formula & space group & functional & formation enthalpy [eV atom⁻¹] \\
\hline
Ta8Ru3In & P4/mmm & BEEF-vdW & -0.12 \\